Computed values

cubic Rb$_2$SiF$_6$, +1% strain along the [001] axis, no transverse cell relaxation by PBEsol -> energy relative to the unstrained structure 0.123 meV atom⁻¹, stress along the uniaxial loading direction (positive for tension) 0.336 GPa
SnGeSi$_2$O$_8$ (space group #5), biaxially strained by +1.2% in the (100) plane by PBE -> energy relative to the unstrained structure 0.224 meV atom⁻¹, mean biaxial stress (tension positive) 0.463 GPa